{"formula": "silicon (Si)", "case": "fluorine–gold complex (Fᵢ–Au_{Si}), charge -1, spin 1/2, about Cs symmetry, nucleus: Si with 4 Si at 2.34 to 2.37 Å, 5.93 Å from the atom with the most spin, mean of 2 alike", "xc": "HSE06", "remark": "sensitive to the k-mesh; the isotropic part lacks core polarization", "²⁹Si isotropic hyperfine coupling constant [MHz]": -27.4, "²⁹Si anisotropic HFCC A_aniso (A∥ = A_iso + 2A_aniso) [MHz]": -3.16}